{"compound": "Ba2SrUO6", "space_group": "R-3", "method": "r²SCAN", "energy of formation [eV/atom]": -3.34, "observed": "Ba2SrUO6 (perovskite type): formation enthalpy = -3257.3 kJ/mol (298.15 K, solution calorimetry)"}
{"compound": "Zn2GaO2N", "space_group": "Cmc21", "method": "r²SCAN", "density [g/cm³]": 5.83, "energy above competing phases [meV/atom]": 5, "cohesive energy [eV/atom]": 3.99}
{"compound": "Cs3Sr2H7", "space_group": "I4/mmm", "method": "r2SCAN+U, at the ground state's structure", "estimated depth of Ce³⁺'s 5d level below the conduction band [eV]": 1.47}
{"compound": "Zn2SnO4", "space_group": "R-3", "method": "r2SCAN+rVV10", "energy of formation [eV/atom]": -1.66}